Calculations on plasma-free ALD of Rh metal on Rh(100) with [RhCl(PF3)2]2 and H2 (doses: 10 Pa for 2 s then 100 Pa for 10 s, with 5 s purges) with a mean-field microkinetic model on rev-vdW-DF2 (worse than guessing on published processes) (remark: this model missed its lab check; unlimited, CVD-like growth from an endless supply of gas, with solid Rh2P favoured) yield a net Rh GPC at 400 °C of 0.97 atoms/nm².